Calculated properties

crystal & space group & system & method & remark & result \\
\hline
4H-SiC & P63mc & Mg on Si's site next to a vacancy of C, 4H polytype, charge -1, spin 1/2, on the hexagonal site of C and the quasi-cubic site of Si, about Cs symmetry & r²SCAN on HSE06 geometries & - & total spin population on the C atoms 0.25 electrons; total spin population on the Mg atoms 0.03 electrons; total spin population on the Si atoms 0.72 electrons \\
an isolated pair of neutral Mg and P atoms & - & lowest electronic state found & scalar-relativistic r²SCAN & - & highest occupied orbital eigenvalue ε$_H$ at 0.4 Å -4.65 eV; highest occupied orbital eigenvalue ε$_H$ at 0.45 Å -5.70 eV; highest occupied orbital eigenvalue ε$_H$ at 0.5 Å -5.49 eV; highest occupied orbital eigenvalue ε$_H$ at 0.6 Å -6.08 eV; highest occupied orbital eigenvalue ε$_H$ at 0.7 Å -6.31 eV; highest occupied orbital eigenvalue ε$_H$ at 0.8 Å -6.28 eV \\
CH$_3$CHCH$_2$* -> CH$_3$CHCH* + H* on RhSi(011) with the MnP structure, Si-terminated, in the b < a < c setting & - & - & harmonic transition-state theory on r²SCAN+rVV10//rev-vdW-DF2 & the same calculation in rev-vdW-DF2 missed its lab check on barriers & base-10 logarithm of the forward reaction rate constant in s⁻¹ at 200 °C 5.2; base-10 logarithm of the forward reaction rate constant in s⁻¹ at 300 °C 6.6; base-10 logarithm of the forward reaction rate constant in s⁻¹ at 400 °C 7.6; log10 of the reverse rate constant in s⁻¹ at 300 °C, per site at unit coverages 6.0; log10 of the reactive sticking probability at 300 °C -2.1 \\
a-InGaZnO$_4$ obtained at a quenching rate of 3 K ps⁻¹ & - & O atom (bonded to 1 In, 1 Ga and 1 Zn; 3.59 Å from the defect) at an O vacancy (charge 0; the missing O was bonded to 3 In and 1 Zn; nearest metals Zn at 1.7 Å, In at 1.8 Å, In at 2.6 Å, In at 3.1 Å and In at 3.3 Å) & HSE06 on r²SCAN geometries & such values missed their lab check; a learned potential made the glass & ¹⁷O quadrupole coupling C_Q (eQV_zz/h) 5.54 MHz \\
amorphous Si$_2$N$_2$O (1.7 NH$_2$/nm², 3.4 OH/nm², 3.4 NH/nm²) & - & reaction N-H* + SiHCl3 → N-SiHCl2* + HCl, 1.18 nm² supercell & r²SCAN+rVV10 & this method missed its lab check on barriers; its edge-sharing tetrahedra may be unusually reactive; one patch of a glass that a learned potential made; the slab has a lower form & transition-state level, with the zero of energy at the separated reactants -0.03 eV \\
dissociative electron attachment to gas-phase Rh(CO)(PH$_3$) producing Rh(PH$_3$)⁻ and CO & - & - & B2GP-PLYP-D3(BJ)//ωB97X-D3(BJ) & not checked against measurements; a ground state's spin is unsure & thermochemical onset at 0 K 1.55 eV \\
isolated Pt adatom on 2 ML of pseudomorphic Pt on Ru(0001) & - & - & transition-state theory on RPBE with r²SCAN+rVV10's prefactor & not checked against measurements; the added element's arrangement is assumed & hop frequency per pathway in the easiest direction at 25 °C 2.7e+08 s⁻¹; hop frequency per pathway in the easiest direction at 100 °C 1.6e+09 s⁻¹; hop frequency per pathway in the easiest direction at 250 °C 1.2e+10 s⁻¹; hop frequency per pathway in the easiest direction at 400 °C 3.7e+10 s⁻¹ \\
titanium nitride & Fm$\bar{3}$m & uniaxial tension along [111] superimposed on a constant hydrostatic pressure of 4 GPa, other stress components relaxed, stress and strain relative to the hydrostatic state & RPBE & not checked against measurements; in r2SCAN an instability sets in before the peak & theoretical tensile strength, taken at the first true-stress peak 102.3 GPa; nominal tensile strain at the stress maximum 42.5 % \\
amorphous HfO2 on amorphous InGaZnO4 & - & O vacancy with added 2 F (charge 0; 0.8 Å into the amorphous HfO2 from the interface; nearest its centre are O at 0.8 Å, Hf at 1.8 Å and F at 1.8 Å) in a stack & PBEsol on HSE06 geometries & atoms' shifts narrowly missed their lab check; one small model of the interface; includes a wider rearrangement of the stack; atoms move off their sites & initial-state In 3d binding energy shift due to the defect, for a single atom 3.9 Å from the defect centre -0.10 eV; initial-state O 1s binding energy shift due to the defect, for a single atom 4.1 Å from the defect centre -0.70 eV; initial-state Hf 4f binding energy shift due to the defect, for a single atom 4.1 Å from the defect centre -0.44 eV; initial-state O 1s binding energy shift due to the defect, for a single atom 4.2 Å from the defect centre -0.52 eV; initial-state O 1s binding energy shift due to the defect, for a single atom 4.3 Å from the defect centre -0.07 eV; initial-state O 1s binding energy shift due to the defect, for a single atom 5.0 Å from the defect centre -0.19 eV \\
gas-phase dissociative electron attachment e⁻ + AlMe2(iBu) → AlMe2 + iBu⁻ & - & - & r²SCAN-D4//ωB97X-D3(BJ) & not checked against measurements & thermochemical onset at 0 K 3.15 eV \\
scission of SiI$_3$* into SiI$_2$* and I* on the (100) face of the δ phase of Ni$_2$Si terminated by Ni (axes b < a < c) & - & - & harmonic transition-state theory on RPBE//rev-vdW-DF2 & a bond is so stretched that an adsorbate may be little more than its pieces; no saddle was found on the path & log10 of the reverse rate constant in s⁻¹ at 300 °C, per site at unit coverages 7.7 \\
Si(110) surface covered with adsorbed hydrogen & - & neutral P atom on Si's site, 1.25 nm² surface cell & RPBE//r²SCAN+rVV10 & r2SCAN+rVV10 missed its lab check & segregation energy, 6th atomic layer → first (top) atomic layer (negative = favourable) 0.16 eV; 6th-to-2nd-layer segregation energy, negative when segregation is favoured 0.06 eV; segregation energy from the sixth atomic layer to the third atomic layer, negative if favourable 0.03 eV; segregation energy to the 4th atomic layer from the 6th (negative = energetically favored) 0.00 eV; segregation energy from the sixth atomic layer to the top atomic layer, with that site's H gone to the gas as ½ H2 (negative if favourable) -1.00 eV \\